Calculated properties

We ran r²SCAN on TbRh3B2 (space group #191) and found that its density of states within about 0.4 eV of the Fermi energy is 0.434 states/eV per atom, its DOS spin polarization near EF is -17.24 % and its maximum local spin moment is 5.853 Bohr magnetons.
We ran AM05 on Tl_Al (site 5 of 5) in La2AuAl7 (space group #21) (1 of 21 replaced) and found that its density of states within about 0.4 eV of the Fermi energy is 0.368 states/eV per atom.